LuCo4B4 [P42/nmc] / DFT-r2SCAN / bulk modulus 243 GPa
LiFeSnO<sub>4</sub> [Pnma] / r²SCAN+U / bulk modulus 114 GPa
MgCo<sub>2</sub>O<sub>4</sub> [P4<sub>1</sub>22] / r²SCAN+U / bulk modulus 195 GPa
BaCu<sub>2</sub>O<sub>4</sub> [Pnma] / DFT-PBEsol / bulk modulus 58 GPa
CaPdAl<sub>6</sub> [P4/mmm] / DFT-r2SCAN / bulk modulus 81 GPa
AgMg<sub>2</sub>InS<sub>4</sub> [Cm] / DFT-r2SCAN / bulk modulus 56 GPa
YBi<sub>3</sub>O<sub>6</sub> [I-42m] / r²SCAN+U / bulk modulus 64 GPa
Rb<sub>2</sub>MgZn<sub>2</sub>Si<sub>2</sub>H<sub>10</sub> [P-1] / DFT-r2SCAN / bulk modulus 24 GPa
Al<sub>2</sub>SiB<sub>2</sub> [P6<sub>3</sub>cm] / DFT-r2SCAN / bulk modulus 137 GPa
Y2NiHfO6 [P21/c] / r²SCAN+U / bulk modulus 174 GPa
LiBiSe<sub>2</sub> [Fd-3m] / DFT-r2SCAN / bulk modulus 40 GPa
CaMgSi [Pnma] / DFT-PBEsol / bulk modulus 53 GPa
Al2S3 [Cc] / DFT-r2SCAN / bulk modulus 36 GPa
Pd9Zn3B [P-3m1] / DFT-r2SCAN / bulk modulus 167 GPa
TlZrF<sub>7</sub> [P2<sub>1</sub>/c] / DFT-PBEsol / bulk modulus 49 GPa
Zn5Te4Se [I-4] / DFT-r2SCAN / bulk modulus 52 GPa